Computed values

Within HSE06, the (1 0 1) face of Zr₄NbGa₃ (I4/mcm, No. 140) (4.7 Å thick) (remark: doubtful: it includes the strain energy of another functional's geometry) is found to have a specific surface energy of 1.81 J/m².
Within PET-MAD-S 1.6 (machine-learned potential), Ag₂HgGeS₂Se₂ (Fmm2, No. 42) is found to have a bulk modulus K of 51 GPa.
A sheet of W₂MoS₄Te₂ (Cm, No. 8) (1L) was studied in SG4 (remark: doubtful: it includes the strain energy of another functional's geometry), where its formation energy equals -0.63 eV/atom.
A (001) film of TaMoB (about 8 Å thick (on the ordered crystal's own axes), with Ni for the outermost Mo) was studied in GGA-PBEsol, where its average nearest-neighbor distance equals 2.193 Å, its thickness d from the bottommost to the topmost atom equals 6.045 Å and its distance from a substituent to the closest unsubstituted atom of the slab equals 2.481 Å.